crystal, space group, theory, remark, energy of mixing from Mg2ZrO4 and Mg2ZrS4 in the C2/m structure [meV/atom]
Mg₂ZrS₂O₂, Cm, WC, doubtful: it includes the strain energy of another functional's geometry, 75.54